Computed values

formula & symmetry & case & functional & lowest optical phonon at the zone centre (negative if imaginary) [cm⁻¹] \\
\hline
triclinic C$_{28}$H$_{30}$O$_2$S$_2$ & P$\bar{1}$, No. 2 & at a pressure of 1 GPa & PET-MAD-S 1.6+D3(BJ) (machine-learned potential) & 38.38 \\
rhombohedral GeHfO$_3$ & R3m, No. 160 & - & MACE-MPA-0 (machine-learned potential) & 151.3 \\